DFT results

r2SCAN ΔSCF predicts that an O atom (neighbours Ga at 1.86 Å (which has 3 O), Zn at 1.88 Å (4 O), In at 2.23 Å (6 O), Zn at 2.31 Å (5 O); 2.87 Å from the defect) at interstitial H (charge -1; as H on metal; nearest metals Ga at 1.6 Å, Zn at 2.4 Å, Ga at 3.3 Å, Zn at 3.4 Å and Zn at 3.5 Å) in amorphous InGaZnO$_{4}$ with a low mass density of 4.75 g cm⁻³ (remark: not checked against measurements; a learned potential made the glass; usually not the lowest form at this charge; without the cell's charged background, about 0.2 eV higher per unit of positive charge) has an O 1s core-level binding energy shift relative to the O average in the defect-free film of -0.10 eV. HSE06 ΔSCF on r2SCAN+rVV10 geometries predicts that an O atom (in C2H7HfO3; bonded to H and Hf; accepting an H bond from O) of the adsorbed product of the step O-Hf(OMe)3* + H2O → O-Hf(OH)(OMe)2* + MeOH (earlier: Hf(OMe)4 monomer binds at O-H and loses OMe as MeOH) on (101)-oriented α-cristobalite SiO$_{2}$ with a single-silanol surface concentration of 4.9 × 10¹⁴ cm⁻² (coverage 0.61 per nm²) (remark: not checked against measurements; the product may have lower forms) has an E$_{B}$(O 1s) − E$_{B}$(O 1s of O bonded to 2 H in gas-phase H$_{2}$O) of -2.23 eV.